Σ9 (111)/(-1-15)[1-10] asymmetric tilt grain boundary in rock-salt MgO | PBEsol (remark: not checked against measurements) | γ$_{GB}$: 2.273 J/m^2
a-SiO$_{2}$ (4.1 OH/nm²), (1-ethyl-1,4-cyclohexadiene)(ethylbenzene)ruthenium adsorbed on a full inhibitor layer of bis(dimethylamino)dimethylsilane (bound by SiMe2(NMe2)2 + H* → SiC4H12N* + C2H7N; 2.1 per nm²), in-plane cell area 1.45 nm², pressure of the gas 10 Pa | transition-state theory on HSE06-D3(BJ)//r2SCAN+rVV10 (remark: not checked against measurements; one patch of a glass that a learned potential made; the slab has a lower form; with estimated vibrations) | log10(equilibrium coverage) of the molecularly adsorbed species at 250 °C, as a fraction of sites and with reactions neglected: -7.1
β-Si3N4(0001) with 6.0 NH2 and 6.0 NH per nm², band of the scissor of NH2 bonded to Si (6 modes per cell) at the reacting site after the step N-MoF5* + N2H4 → N-MoF4(NHNH2)* + HF (earlier: MoF6 binds at N-H and loses F as HF; one surface proton had also moved), 1.5 nm² cell | rev-vdW-DF2 (remark: such values missed their lab check in r2SCAN+rVV10; the product may have lower forms) | harmonic freq. (intensity-weighted avg.): 1527 cm^-1
RhF$_{3}$ [R-3c, no. 167] | RPBE//rev-vdW-DF2 (remark: not checked against measurements) | Gibbs energy of formation, harmonic approximation, 200 °C, F$_{2}$ pressure 1 bar, from solid Rh: -1.081 eV/atom | Gibbs energy of formation, harmonic approximation, 300 °C, F$_{2}$ pressure 1 bar, from solid Rh: -1.017 eV/atom | Gibbs energy of formation, harmonic approximation, 400 °C, F$_{2}$ pressure 1 bar, from solid Rh: -0.954 eV/atom
corundum (Al$_{2}$O$_{3}$), niobium-on-aluminum substitution, q = +2, defect density 1×10²⁰ cm⁻³, without phonon-carrier scattering | HSE06 (partly with r2SCAN force constants) + T-matrix and Boltzmann transport (remark: the same calculation in r2SCAN missed its lab check on dopants that give free carriers; the defect's scattering is probably a little low) | mean inverse phonon lifetime at 2 THz from defect-induced force-constant changes alone: 0.53 ns⁻¹ | mean inverse phonon lifetime at 3 THz from defect-induced force-constant changes alone: 3.0 ns⁻¹ | mean inverse phonon lifetime at 4 THz from defect-induced force-constant changes alone: 12 ns⁻¹ | mean inverse phonon lifetime at 6 THz from defect-induced force-constant changes alone: 150 ns⁻¹ | mean inverse phonon lifetime at 8 THz from defect-induced force-constant changes alone: 150 ns⁻¹ | mean inverse phonon lifetime at 12 THz from defect-induced force-constant changes alone: 170 ns⁻¹
baddeleyite-type HfO$_{2}$, tungsten-on-hafnium substitution, charge -2, spin 1, about C1 symmetry, nucleus: Hf with 7 O at 2.04 to 2.32 Å, 2.87 Å from the atom with the most spin | DD-PBE0 on HSE06 geometries (remark: this charge is never the stable one) | spin-up minus spin-down electron count in the atom's Voronoi cell: -0.063 electrons
orthorhombic Ta$_{3}$N$_{5}$, molybdenum interstitial | HSE06 (remark: a lower state may be missing; less sure for a partly filled d or f shell; this method missed its lab check) | (+2/+4) level relative to the valence band maximum: 1.45 eV | (+2/+4) level's depth below the conduction band minimum: 0.82 eV
Ru(cyclo[CCHCHCHCH]) on the Ru(10-15) surface | r2SCAN+rVV10//rev-vdW-DF2 (remark: the same calculation in rev-vdW-DF2 missed its lab check) | E$_{form}$ (ref. Ru(s), CH$_{4}$(g), H$_{2}$(g)): 4.62 eV